Within r2SCAN shifted to the HSE06 gap, AgSrF₆ (P1̄) is found to have a calculated onset–gap separation (E_onset − E_gap) of 0.14 eV, an optical absorption edge at 10 μm⁻¹ (direct transitions only) of 2.50 eV, a 589 nm absorption coefficient due to k-conserving transitions of 0.00 per μm and a maximum theoretical PV efficiency for a 0.5-micrometer-thick absorber (direct absorption only) of 15.3 %. CaAg4Al2 (I4/mmm) was studied in r2SCAN meta-GGA, where its shortest Al–Al distance equals 2.72 angstrom, its shortest Ag–Ag distance equals 2.76 angstrom and its minimum calcium–silver bond distance d_min equals 2.94 angstrom. Within r2SCAN meta-GGA, CaSr₅ (Pmmn) is found to have a magnetic moment per atom of 0.17 μB per atom. Ga₂MnTe₃S (P1) was studied in r2SCAN+rVV10, where its minimum gallium–sulfur bond distance d_min equals 2.32 angstrom, its minimum manganese–sulfur bond distance d_min equals 2.41 angstrom and its minimum gallium–tellurium bond distance d_min equals 2.61 angstrom. CaPt2InSi (P4/nmm) was studied in r2SCAN meta-GGA, where its ε″ (interband, 0.5 eV) equals 76, its ε″ (interband, 0.75 eV) equals 51, its ε″ (interband, 1 eV) equals 36, its ε″ (interband, 1.25 eV) equals 21, its ε″ (interband, 1.5 eV) equals 15 and its ε″ (interband, 2 eV) equals 13. LiRbSi₂O₅ (P2₁) was studied in r2SCAN meta-GGA, where its m_h* (∥ b) equals 16 mₑ, its effective mass of holes in a direction inclined at 12° to [101] equals 19 mₑ and its m* of holes at 22° from the a-axis equals 43 mₑ. Pd₅Sc₃ (Cmmm) was studied in r2SCAN meta-GGA, where its ΔH_f equals -0.90 eV per atom. Zr3Ni2Si4 (C2/m) was studied in r2SCAN meta-GGA, where its mean Bader basin volume V_Bader of Zr equals 13.9 Å³, its mean Bader basin volume V_Bader of Ni equals 14.3 Å³ and its mean Bader basin volume V_Bader of Si equals 16.9 Å³. Within r2SCAN meta-GGA, Al₂Ga₄Sr₃ (C2/m) is found to have a real permittivity ε′ at 633 nm of 6.9 and an ε_2 at 633 nm of 26. Within r2SCAN meta-GGA, Mo₆TaTi (P4/mmm) is found to have a n(Ti 3d) per atom summed over filled states of 2.8, a DOS-weighted average of E − E_F over occupied Ti 3d states of -1.59 eV, a n(Ta 5d) per atom summed over filled states of 3.9, a DOS-weighted average of E − E_F over occupied Ta 5d states of -2.35 eV, a n(Mo 4d) per atom summed over filled states of 5.2 and a DOS-weighted average of E − E_F over occupied Mo 4d states of -2.35 eV. AlAuMg₂ (P6₃/mmc) was studied in r2SCAN meta-GGA, where its volume equals 18.6 A^3/atom. Within r2SCAN meta-GGA, Ga₂Pd₂HfMg (P3̄m1) is found to have an unscreened Drude ħω_p of 5.71 eV, an unscreened plasma energy (minimum over polarisation directions) of 5.50 eV, a first (lowest) plasmon energy of 13.65 eV, a Q_LSP (−ε′/ε″) at 633 nm of 0.19, a solar absorptance of an opaque sample of 40 % and a VLT (10 nm film) of 34 %. IrPdP (P4/nmm) was studied in r2SCAN meta-GGA, where its minimum palladium–phosphorus bond distance d_min equals 2.24 angstrom and its minimum iridium–phosphorus bond distance d_min equals 2.36 angstrom. V₃Sn₂Cr₃Li₄O₁₆ (P1) was studied in HSE06 hybrid DFT, where its calculated direct band gap equals 2.14 eV and its calculated band gap including spin-orbit coupling equals 2.11 eV. Zr₂ON₂ (P1) was studied in r2SCAN meta-GGA, where its elastic stiffness C24 equals -0.4 GPa, its elastic stiffness C25 equals -0.2 GPa, its elastic stiffness C26 equals -8.3 GPa, its elastic stiffness C34 equals 2.9 GPa, its elastic stiffness C35 equals 1.2 GPa and its elastic stiffness C36 equals 6.3 GPa. Within r2SCAN+U, VSnO₄ (Cmmm) is found to have a magnetic moment per atom of 0.17 μB per atom.